Computed values

r2SCAN+rVV10 gives vacancy-compensated Sc-doped HfO$_2$ in the antipolar Pbca structure, 6.25% Sc on cation sites, 1.56% V_O on O sites (epitaxially strained to the (001) plane of the polar phase at +3% biaxial strain, in its own lowest-energy orientation, single Hf$_{30}$Sc$_2$O$_{63}$ SQS) a V per cation of 33.93 Å3 and a σ$_∥$ (mean in-plane stress, tensile positive) of 10.9 GPa. r2SCAN+rVV10 gives layered hexagonal phase of ZnO containing lithium at 25% and gallium at 25% of the cation sites, constrained to stay flat (0 GPa, Zn$_{24}$Li$_{12}$Ga$_{12}$O$_{48}$ quasirandom supercell, single configuration) a V per cation of 21.52 Å3 and a c/a axial ratio of 1.270. r2SCAN+rVV10 gives Pca2₁ HfO$_2$ with 12.5% Sc on cation sites, compensated by vacancies on 3.12% of O sites ((001)-oriented film at +2% epitaxial strain, biaxial, one Hf$_{28}$Sc$_4$O$_{62}$ special quasirandom structure, uniform switching through the t-phase) (remark: the tetragonal structure is distorted) a transition-state cell volume normalised by the number of cation sites of 34.19 Å3 and a calculated band gap (at the transition state) of 4.42 eV. r2SCAN+rVV10 gives wurtzite GaN with Cr on 16.7% of the cation sites (stress-free, one quasi-random Ga40Cr8N48 cell) a V per cation of 22.73 Å3, a c/a axial ratio of 1.611, an average internal parameter u of 0.3793 and a total magnetization of the cell, spin only, initialized ferromagnetically of 24 Bohr magnetons. r2SCAN+rVV10 predicts that Pca2₁ ZrO$_2$ with 6.25% Ba on cation sites, compensated by vacancies on 3.12% of O sites ((001)-oriented film at +2% biaxial strain, single Zr$_{30}$Ba$_2$O$_{62}$ special quasirandom structure, lowest unconstrained polarization-switching path found for 32 formula units) has a transition-state cell volume normalised by the number of cation sites of 35.40 Å3 and a calculated band gap (at the transition state) of 4.09 eV. r2SCAN+rVV10 predicts that Pca2₁ Hf$_{0.75}$Zr$_{0.25}$O$_2$ with 6.25% Mg on cation sites, compensated by vacancies on 3.12% of O sites (σ = 0, Hf$_{23}$Zr$_7$Mg$_2$O$_{62}$ SQS (one configuration), homogeneous P reversal through Pbcm, O anions traversing the metal planes) has a transition-state cell volume normalised by the number of cation sites of 32.65 Å3 and a calculated band gap (at the transition state) of 3.90 eV. r2SCAN+rVV10 gives BeO:Mg (41.7 cat%), layered hexagonal structure with the layers fixed flat (0 GPa, Be$_{28}$Mg$_{20}$O$_{48}$ quasirandom supercell, single configuration) a V per cation of 17.74 Å3 and a c/a axial ratio of 1.441. r2SCAN+rVV10 predicts that the tetragonal polymorph of HfO$_2$ (P42/nmc) with 6.25% of its cation sites taken by Ca and 12.5% by Ta (0 GPa, Hf$_{26}$Ta$_4$Ca$_2$O$_{64}$ quasirandom supercell, single configuration) (remark: the tetragonal cell is distorted, and is tetragonal only on average) has a V per cation of 33.76 Å3.